DFT results

With r2SCAN meta-GGA, we obtain for orthorhombic Mn4FeNi3 (Pmmm, #47) a density of states within about 0.2 eV of the Fermi energy of 0.409 states/eV per atom, a DOS spin polarization near EF of 39.53 % and a largest atomic spin magnetic moment of 3.702 μB.

With HSE06 hybrid DFT, we obtain for Mo2WCo3AlGe2 (Pm) a density of states within about 0.2 eV of the Fermi energy of 0.520 states/eV per atom.

Calculations on YGa (Cmcm) with BEEF-vdW yield a density of states within about 0.2 eV of the Fermi energy of 0.874 states/eV per atom and a mean carrier speed at the Fermi energy of 2.995 10⁵ m/s.

Calculations on rhombohedral Sc2FeVO6 (R3, #146) (biaxially strained by -0.8% in the (0001) plane) with r2SCAN meta-GGA (remark: doubtful: the run may have ended in a false, metastable or unconverged electronic or spin state) yield a density of states within about 0.2 eV of the Fermi energy of 0.823 states/eV per atom, a DOS spin polarization near EF of 1.55 %, a largest atomic spin magnetic moment of 3.846 μB, a strain energy of 17.66 meV atom⁻¹ and an average in-plane stress (tensile positive) of -3.079 GPa.

With DFT (PBEsol), we obtain for tetragonal VRh (P4/mmm, #123) ([110]–[001] shear strain: +2.25%) a density of states within about 0.2 eV of the Fermi energy of 1.077 states/eV per atom, a mean carrier speed at the Fermi energy of 4.416 10⁵ m/s, a strain energy of 2.949 meV atom⁻¹ and a shear component of the stress tensor of 3.104 GPa.

With r2SCAN meta-GGA, we obtain for monoclinic Sn2Si4GeC (Pm, #6) (pressure: 1.5 GPa) a density of states within about 0.2 eV of the Fermi energy of 0.082 states/eV per atom.

Calculations on MgIn2SiSe6 (R-3) (on the lattice of MgLa2SiSe6) with r2SCAN meta-GGA yield a density of states within about 0.2 eV of the Fermi energy of 0.140 states/eV per atom.

With DFT (PBEsol), we obtain for hexagonal Mn3Ge (P63/mmc, #194) a density of states within about 0.2 eV of the Fermi energy of 1.265 states/eV per atom, a DOS spin polarization near EF of 51.81 % and a largest atomic spin magnetic moment of 1.452 μB. When it is measured, the ordered moment is 2 μB (hexagonal, for Mn, neutron diffraction).

With DFT (PBEsol), we obtain for hexagonal CaTl2As2 (P63/mmc, #194) a density of states within about 0.2 eV of the Fermi energy of 0.086 states/eV per atom, a GH of 22.93 GPa, an aggregate Young's modulus Y (VRH) of 58.46 GPa, a c11 of 78.28 GPa, a c12 of 24.35 GPa and a c13 of 27.03 GPa.

With rev-vdW-DF2, we obtain for trigonal SnSiTe3 (P-31m, #162) (biaxially strained by -0.75% in the (0001) plane) a density of states within about 0.2 eV of the Fermi energy of 0.402 states/eV per atom, a strain energy of 0.756 meV atom⁻¹ and an average in-plane stress (tensile positive) of -0.501 GPa.

Calculations on CoAl6 (R-3m) with r2SCAN meta-GGA yield a density of states within about 0.2 eV of the Fermi energy of 0.403 states/eV per atom, a DOS spin polarization near EF of -15.08 % and a largest atomic spin magnetic moment of 0.978 μB.

With DFT-LDA, we obtain for cubic HfPd3 (Pm-3m, #221) a density of states within about 0.2 eV of the Fermi energy of 0.283 states/eV per atom and a mean carrier speed at the Fermi energy of 2.777 10⁵ m/s.